Simulation summary

compound & symmetry & system & method & remark & result \\
\hline
WO3 & P21/c & B on W's site & HSE & the host's gap is unsure & (3+/2+) level relative to the valence band maximum 0.67 eV; (3+/2+) level's depth below the conduction band minimum 2.43 eV; (0/3-) level relative to the valence band maximum 1.87 eV; (0/3-) level's depth below the conduction band minimum 1.23 eV \\
reaction Al(C2H5)2(acac)* → Al(C2H5)(acac)* + C2H5* on Al/Ni-terminated NiAl(110) & - & acac: acetylacetonate & rev-vdW-DF2 & - & TS Al···C distance (bond cleavage) 2.87 Å; ν‡ (magnitude of the imaginary frequency, fixed slab) 85 cm^-1; q$_{Bader}$(ads) at the TS -1.29 e; ZPE correction to E$_a$,fwd -0.02 eV \\
hydroxylated monoclinic ZrO$_2$(-111) with 4.5 bridging OH nm⁻² & - & reaction [C4H10O3P]H* + HfCl4 → [C4H10O3P]HfCl3* + HCl at a full inhibitor layer of butylphosphonic acid (bound by BuPO3H2 + OH* → PC4H10O3* + H2O; 4.5 per nm²), less one molecule per cell,, 1.33 nm² of surface per supercell & rev-vdW-DF2//r2SCAN+rVV10 & not checked against measurements; an unconfirmed saddle; the reference layer relaxed to a lower form & transition-state energy relative to the separated reactants 0.17 eV; transition-state energy relative to the adsorbed state 0.60 eV \\
orthorhombic TaFeP & Pnma & crystal structure from r2SCAN, cell edges b, a, c in order of increasing length & r²SCAN & - & product of bulk resistivity and electron mean free path for current along a, with constant mean free path 48.3 ×10⁻¹⁶ Ω m²; product of bulk resistivity and electron mean free path for current along b, with constant mean free path 30.8 ×10⁻¹⁶ Ω m²; c-axis ρ₀λ figure of merit in the constant-mean-free-path approximation 39.6 ×10⁻¹⁶ Ω m²; ρλ product (constant mean free path, from the direction-averaged conductivity) 38.3 ×10⁻¹⁶ Ω m² \\
WCl$_5$ adsorbed on TiN(111) with O occupying all sites of the next N layer & - & coverage 1.08 per nm², reacted: split into WCl4 (unbound) and Cl (on Ti), 1 W-Cl bond opened & vdW-DF2 & not checked against measurements; an idealized termination; other products may be lower & reactive adsorption energy relative to the gas-phase molecule (negative = exothermic) -1.72 eV \\
clean Mo(110) & - & ordered monolayer of the phosphonic acid C8H19O3P (R-PO(OH)2 → RPO3H* + ½ H2, R = octyl), 3.58 molecules/nm², 1 per cell & BEEF-vdW on rev-vdW-DF2 geometries & this kind of calculation missed its lab check; such changes were mostly too negative & change in work function after coating (Δφ) -1.68 eV \\
the reactant complex of the gas-phase reaction Ru(chd)(CO)2 + SiH3OH → RuH(OSiH3)(chd)(CO)2 & - & singlet; second reactant: a molecular model of a lone silanol, in its smallest model; surface modeled: silica; chd: 1,3-cyclohexadiene & ωB97X-D3(BJ) & - & S$_{rel}$ (298 K, 1 bar, separated reactants as zero) -181.1 J/(mol K); length of the additional Ru-Si bond between the two reactants 2.41 Å; order of the additional ruthenium-silicon bond between the two reacting species from Mayer analysis 0.71; length of the additional Ru-H bond between the two reactants 1.64 Å; order of the additional ruthenium-hydrogen bond between the two reacting species from Mayer analysis 0.58; q$_{Hirshfeld}$ (first reactant fragment) 0.15 e \\
α-Al$_2$O$_3$ & R-3c & arsenic-for-oxygen substitution, charge 0, spin 1/2, about C2 symmetry, nucleus: O with 4 Al at 1.85 to 1.95 Å, 2.96 Å from the atom with the most spin, mean of 2 alike & HSE & - & ¹⁷O A-tensor eigenvalue of smallest magnitude -6.34 MHz; ¹⁷O principal hyperfine coupling constant (middle by magnitude) -6.36 MHz; oxygen-17 hyperfine interaction tensor eigenvalue farthest from zero -13.3 MHz; core correction A$_{1c}$ to the ¹⁷O Fermi-contact hyperfine coupling 1.60 MHz \\
gas-phase DEA channel CF$_3$OCF$_3$ + e⁻ → CF$_3$O + CF$_3$⁻ & - & parent molecule: bis(trifluoromethyl) ether & CCSD(T)//ωB97X-D3(BJ) & not checked against measurements & reaction threshold energy from thermochemistry at 0 K 2.82 eV \\
dissociation of adsorbed CF$_3$C(O)O into adsorbed CF$_3$CO and O on Ir(111) & - & - & optB88-vdW//rev-vdW-DF2 & the same calculation in rev-vdW-DF2 missed its lab check & transition-state energy relative to the adsorbed reactant 1.22 eV \\
F⁻ attack in aqueous solution that breaks the Si–Si bond of SiHF-Si on a (100)-type edge of a ten-atom silicon cage passivated with hydrogen & - & 3 additional explicit H₂O, etchant at 1 mol L⁻¹, associative reaction path & ωB97M-V/SMD//B3LYP-D4 & this method missed its lab check & electronic complexation energy (reactant complex minus separated reactants) -26.0 kJ/mol; electronic energy of the first intermediate (adduct) relative to the separated reactants -72.6 kJ/mol; electronic energy ΔE of intermediate 2 (after bond scission, with a new group bound to the centre) referenced to the free reactants -27.0 kJ/mol; ΔE‡_elec (separated reactants → TS3, Si–O bond formation) -24.5 kJ/mol; electronic energy of the third intermediate relative to the separated reactants (with the bond broken and a new group on the center) -30.9 kJ/mol; electronic energy change from the separated reactants to the fourth transition state (transfer of hydrogen) -14.5 kJ/mol \\
the reaction SiH3SiH2* → SiH3* + SiH2* on Ni(111) & - & - & harmonic transition-state theory on RPBE//rev-vdW-DF2 & the path may rise further; a lower path, on which other bonds change too, may exist; only an estimate, as no saddle converged; further bonds break past the saddle & 200 °C forward rate constant, log10(k/s⁻¹) 4.4; 300 °C forward rate constant, log10(k/s⁻¹) 5.7; 400 °C forward rate constant, log10(k/s⁻¹) 6.6; log10 of the site-normalized backward rate constant in s⁻¹ at unit coverages, 300 °C -0.8 \\
the sublimation 1/2 Ga2(C5H10N)2H4(s) → GaC5H12N(g) (C5H10N has SMILES C1CC[N-]CC1) & - & molecular crystal, space group P21/c, 2 formula units per primitive cell & rev-vdW-DF2 & this method missed its lab check on differences between like compounds; probably too high, as the crystal has no thermal expansion or disorder & subl. entropy (298 K, 1 bar) 204 J/(mol K) \\
glassy phosphosilicate network of composition Si$_{32}$P$_4$O$_{74}$ with 0.125 P atoms per Si & - & reaction P-O + H2O → P-OH + H-O of one molecule with one P-O bond, a single typical 1.59 Å bond between the attacked P (bound to 4 O) and the leaving O (bound to 2 P, bond angle 133°) & r2SCAN+rVV10 & barely checked against measurements; the glass is a bond-switching model; probably about 0.2 eV too low, to judge by coupled cluster on molecules; the highest of 2 saddles; the H passes by way of another atom; a higher saddle may lie on the way & transition-state energy relative to the gas-phase molecule and pristine glass 1.46 eV; E$_a$ (from the molecule's lowest state next to the bond) 2.06 eV \\
AlN & - & arsenic interstitial defect, defects of charge -1 at 1×10²⁰ cm⁻³, no scattering by free electrons or holes, mean over crystal directions & PBEsol (partly with r2SCAN force constants) + T-matrix and Boltzmann transport & the same calculation in r2SCAN missed its lab check on dopants that give free carriers; the defect's scattering is probably a little low; rough, as an atom is too loosely held to be harmonic & phonon thermal conductivity degradation (T = 300 K) 80 %; added lattice thermal resistivity Δ(1/κ$_L$) at room temperature 12 m K/kW \\
rhombohedral CaSi$_2$ & R-3m & nitrogen interstitial defect & LAK + defect scattering theory & not checked against measurements & orientationally averaged specific residual resistivity (dilute limit) 42.8 μΩ cm per at.% \\